Calculated properties

crystal	space group	system	method	remark	computed band gap [eV]
Sn2VS2Se4	Cm	atomically thin sheet, number of layers: 1	HSE06+D3(BJ)	doubtful	0.49